First-principles data

Formula, Case, Functional, Remark, "E_coads (both molecules before reaction, negative when bound) [eV]", ΔE (separated reactants → separated products) [eV], Reaction energy ΔE at the most favourable site found (isolated reactants to isolated products) [eV], Reaction energy from separated reactants to adsorbed products [eV], ΔE_des for removal of both gas-phase products [eV]
α-cristobalite SiO2(101) with 4.9 single silanols per nm², "etch step (*O)3Si(NH2) + HF(g) + H2O(g) → (*O)3SiF + H2O(g) + NH3(g) (HF replacing NH2, with H2O as the proton's relay), 1.63 nm² cell", rev-vdW-DF2//r²SCAN+rVV10, not checked against measurements, -1.26, -0.52, -0.63, -1.78, 1.26